DFT results

Calculations on bilayer TaRuTe4 with r2SCAN+rVV10 (remark: this method failed a lab check: work of separation) yield an energy per unit area required to separate the layers of 0.355 J/m^2.
Calculations on a film of Co(0001) on corundum-type In2O3(11−20) with r2SCAN+rVV10 with HSE06 band edges yield an n-type barrier height of -0.54 eV.
Calculations on P6422 TaSi2(10-11) on I4/m Ti4O5(100) with r2SCAN+rVV10 yield a work per unit area to separate the interface into two free surfaces of 2.53 J/m^2, a closest atomic contact across the interface of 1.85 angstrom and a work function of TaSi2 minus that of Ti4O5 of 1.78 eV.
Calculations on amorphous Si0.6Be0.4O1.6 on GaN with dielectric-dependent PBE0 (remark: a learned potential made the glass) yield a calculated Eg,ins of 9.268 eV.